Crystal  Space group  Case  Method  Remark  Result
Cu8InSn2  #12  -  r²SCAN  -  minimum optical phonon frequency ω_min at the Γ point (imaginary modes negative) 59.88 cm⁻¹
Cd3MgS2Te2  Pmm2  -  PET-MAD-S 1.6 (machine-learned potential)  -  minimum optical phonon frequency ω_min at the Γ point (imaginary modes negative) 33.44 cm⁻¹
In3Al2N2Sb3  #160  -  MACE-MPA-0 (machine-learned potential)  -  minimum optical phonon frequency ω_min at the Γ point (imaginary modes negative) 26.26 cm⁻¹
Nb2CrRh  #123  -  PET-OMat-S (machine-learned potential)  -  minimum optical phonon frequency ω_min at the Γ point (imaginary modes negative) 118.4 cm⁻¹
Fe2Pt2Ni7  #12  -  PET-OMat-S (machine-learned potential)  -  minimum optical phonon frequency ω_min at the Γ point (imaginary modes negative) 87.20 cm⁻¹
In2GaAl2As5  #119  -  PBEsol  -  minimum optical phonon frequency ω_min at the Γ point (imaginary modes negative) 46.63 cm⁻¹
C2H4N2NiO4  #14  -  rVV10  not the ground state  minimum optical phonon frequency ω_min at the Γ point (imaginary modes negative) 48.78 cm⁻¹
Li4UO5  #87  under biaxial strain of +2.25% in the (001) plane  r²SCAN  -  minimum optical phonon frequency ω_min at the Γ point (imaginary modes negative) 126.3 cm⁻¹; average high-frequency dielectric constant 3.921; polarization-averaged long-wavelength refractive index 1.980; ne − no 0.065